* Tm3Pt2Ga9 [Immm]: r2SCAN shear modulus μ 58 GPa, Young's modulus of elasticity 147 GPa
* LiNaO [Pnma], (2 0 1) slab: r2SCAN E_surf 0.58 J/m2
* SnGaLaSrO6 [P2_1]: r2SCAN K0 171 GPa
* BaLa2O4 [R-3m], element: O, temperature: 1200, vacancies: 2: PET-MAD corrected by r²SCAN+U, by classical dynamics log10 of the O tracer diffusion coefficient (or its upper bound) at 1200 K with 2% O vacancies, from MD with a DFT-corrected potential -7.18 cm²/s, base-10 logarithm of the partial ionic conductivity of oxygen at 1200 K with 2% of O sites unoccupied (value or upper bound) -1.54 log₁₀ of S/cm, activation energy for O diffusion with 2% O vacancies from MD with a DFT-corrected potential 0.94 eV
* orthorhombic perovskite InNdO3: HSE06 mass per unit volume 7.49 g cm⁻³, energy relative to competing phases 18 meV per atom
* Al4Ga2Sb3As3 [P-4m2]: r²SCAN+rVV10 ΔEf -0.38 eV atom⁻¹
* ZnBeCo2 [P4/mmm], no spin: r2SCAN ΔEf 0.03 eV atom⁻¹
* Cd2Ir3P [P4_132]: r2SCAN computed band gap 0.00 eV
* Ga3Al2O10As [R-3], (0001) slab: HSE06, as a correction to r²SCAN+rVV10 ionisation potential at the HSE06 level 10.56 eV, electron affinity (EA) from the HSE06 hybrid functional 6.75 eV
* bismutocolumbite (NbBiO4): PBEsol mass per unit volume 7.33 g cm⁻³, energy relative to competing phases 6 meV per atom [measured: NbBiO4 (phase not stated): density = 7.297 g/cm³ (from XRD lattice parameters)]
* Ta12Y4O35S [Cm]: r²SCANh computed band gap 2.92 eV
* BiW5Ti2Rb [P4/nmm]: r²SCAN+rVV10 mass per unit volume 11.24 g cm⁻³, energy relative to competing phases 89 meV per atom, cohesive energy of the solid 6.22 eV atom⁻¹, DOS(EF) 0.62 per eV per atom
* V4C3N [Pm-3m]: r2SCAN mass per unit volume 5.93 g cm⁻³, energy relative to competing phases 93 meV per atom, cohesive energy of the solid 6.49 eV atom⁻¹, DOS(EF) 0.40 per eV per atom
* AsO2 [C2/c]: G0W0@r²SCAN (with r²SCAN's spin-orbit coupling added) computed smallest direct gap from G0W0 with spin-orbit coupling 4.31 eV, computed Eg,dir − Eg (G0W0+SOC) 0.09 eV
* TcTiSi [Pnma], (1 0 1) slab: r2SCAN work function Φ 4.25 eV
* Ni2RuWRe2O11F [P-1]: r2SCAN energy relative to competing phases 56 meV per atom